* CdGaSbSe (space group R3m), carriers: holes: HSE06 hybrid DFT m_h* in the lightest direction (HSE06) 0.12 m_0, largest principal hole effective mass (HSE06) 1.80 m_0, assured hole density-of-states effective mass (HSE06) 0.25 m_0, N_v*K* for holes (HSE06) 1.7, assured N_v*K* for holes (HSE06) 1.7, smallest HSE06 direct gap between the top two valence bands near the band edge 0.28 eV